{"compound": "ordered Al2Te1.5Se1.5", "space_group": "Cm", "method": "hybrid DFT (HSE06)", "theoretical smallest direct gap [eV]": 3.126}
{"compound": "BaBi2S4", "space_group": "Cmcm", "system": "on the lattice of SrBi2S4", "method": "hybrid DFT (HSE06)", "theoretical smallest direct gap [eV]": 1.485, "median energy of the optical transitions [eV]": 4.169}
{"compound": "ordered Cs0.5K0.25Rb0.25Mg0.5Cd0.5Sb", "space_group": "Fmm2", "system": "-1.2% uniaxial deformation along [100]", "method": "DFT (r2SCAN)", "theoretical smallest direct gap [eV]": 0.689}
{"compound": "Sr2SeI2", "space_group": "P-3m1", "method": "DD-r2SCANH", "theoretical smallest direct gap [eV]": 5.368, "median energy of the optical transitions [eV]": 8.685}
{"compound": "C3Si", "space_group": "Pmma", "system": "+4.5% biaxial strain in the (001) plane, other dimensions held", "method": "WC", "theoretical smallest direct gap [eV]": 0.665}
{"compound": "Sr2HfPtO6", "space_group": "Fm-3m", "method": "hybrid DFT (HSE06)", "theoretical smallest direct gap [eV]": 3.736, "median energy of the optical transitions [eV]": 9.128}
{"compound": "CH4N2Se", "space_group": "P4/nmm", "method": "SOGGA11", "theoretical smallest direct gap [eV]": 4.220}
{"compound": "NaCl3", "space_group": "R-3m", "system": "+0.5% uniaxial deformation along [1-100]", "method": "DFT (LDA)", "theoretical smallest direct gap [eV]": 2.335}
{"compound": "Rb3AuGe4", "space_group": "Pmmn", "system": "in the unit cell of Cs3AuGe4", "method": "DFT (r2SCAN)", "theoretical smallest direct gap [eV]": 1.110}
{"compound": "InAlS3", "space_group": "R3c", "system": "-1% (0001) biaxial strain", "method": "HSE06@PBE", "theoretical smallest direct gap [eV]": 2.843}
{"compound": "YLuTi2O7", "space_group": "C2", "method": "mBJ", "theoretical smallest direct gap [eV]": 4.590}
{"compound": "SiBr4", "space_group": "C2/c", "system": "at 8 GPa", "method": "HSE06+D3", "theoretical smallest direct gap [eV]": 5.385, "hole mass (harmonic mean over directions) [m_e]": 1.173}